{"formula": "Mg2Ga", "sg": "P31m, No. 157", "case": "neutral antisite magnesium on the gallium sublattice (Mg_Ga) (site 2 of 2), Ga-rich environment, 54 atoms per supercell", "xc": "rVV10", "remark": "doubtful: it includes the strain energy of another functional's geometry", "E_f [eV]": 0.89}
{"formula": "La2Ni2Sn(100) surface", "sg": "P4/mbm, No. 127", "case": "t_film = 3.7 Å", "xc": "HSE06", "calculated VBM–CBM gap [eV]": 0.00}